DFT results

Sc6TiV3Ag2 (space group I4mm) / PBEsol+DMFT (remark: not the ground state) / largest lasting moment of a d shell in the paramagnet 3.079 μB / largest instantaneous moment of a d shell 3.320 μB